4H-SiC, chlorine at the carbon position paired with silicon on the carbon site (ClC–SiC), 4H polytype, charge +2, spin 1/2, on the hexagonal site of C and the quasi-cubic site of C, about Cs symmetry, nucleus: Si with 3 C at 1.84 Å, 1 Cl at 2.54 Å and 3 Si at 2.62 to 2.64 Å, with the most spin by PBEsol on HSE06 geometries (remark: the isotropic part lacks core polarization) => isotropic ²⁹Si hyperfine coupling a -113 MHz, axial ²⁹Si hyperfine coupling b (A∥ = a + 2b) -38.9 MHz
c-Si, substitutional zinc paired with lithium at an interstitial site (Zn_Si–Li_i), charge 0, spin 1/2, about C1 symmetry, nucleus: Si with 3 Si at 2.33 to 2.37 Å, 1 Zn at 2.50 Å and 1 Li at 2.68 Å, with the most spin by HSE (remark: probably depends on the cell's size; the isotropic part lacks core polarization) => isotropic ²⁹Si hyperfine coupling a -73.6 MHz, axial ²⁹Si hyperfine coupling b (A∥ = a + 2b) -26.4 MHz